Task: estimate the r²SCAN-L result for a 2D sheet of IrSnS$_4$ (P2/m) (layer number N = 1).
Answer: electronic density of states near the Fermi level (within about 0.2 eV) 0.937 states/eV per atom

Task: estimate the PBEsol+SOC result for Rb$_2$TiF$_5$ (Immm).
Answer: electronic density of states near the Fermi level (within about 0.2 eV) 0.368 states/eV per atom, largest local spin magnetic moment μ$_{spin}$ 0.893 μB and largest single-atom μ$_{orb}$ (magnitude) 0.022 μB

Task: estimate the rev-vdW-DF2 result for Au5Zn2Al2 (C2/m).
Answer: electronic density of states near the Fermi level (within about 0.2 eV) 0.255 states/eV per atom

Task: estimate the rev-vdW-DF2 result for LaAg$_2$Zn (R-3m).
Answer: electronic density of states near the Fermi level (within about 0.2 eV) 0.689 states/eV per atom and average v$_F$ 4.912 10⁵ m/s

Task: estimate the HISS result for La$_2$PdAgGe$_2$(11-20) (P-6m2) (film thickness 11.0 Å).
Answer: electronic density of states near the Fermi level (within about 0.2 eV) 0.524 states/eV per atom

Q: What does TM give for ScCl (R-3m)?
A: The electronic density of states near the Fermi level (within about 0.2 eV) is 1.720 states/eV per atom and the average v$_F$ is 1.015 10⁵ m/s.

Q: What does HISS give for Ti$_2$Ta$_2$NbRu$_5$(101) (P4/mmm) (film thickness 12.0 Å)?
A: The electronic density of states near the Fermi level (within about 0.2 eV) is 0.392 states/eV per atom.

Task: estimate the DFT-r2SCAN result for FeCo$_3$(100) (I4/mmm) (film thickness 5.2 Å).
Answer: electronic density of states near the Fermi level (within about 0.2 eV) 0.710 states/eV per atom, near-E$_F$ spin polarization -62.93 % and largest local spin magnetic moment μ$_{spin}$ 3.185 μB